Simulation summary

r2SCAN+rVV10 gives the band of the O-H stretch of weakly hydrogen-bonded OH bonded to Si (the higher in wavenumber of 2 such; one mode per cell) at the reacting site after the step O-H* + BCl3 → O-BCl2* + HCl on α-cristobalite SiO2(101) surface with 4.9 single silanol groups per nm² (1.6 nm² cell) (remark: not checked against measurements; the product may have lower forms) an infrared intensity (per cell, field normal to the surface) of 1.9 km/mol.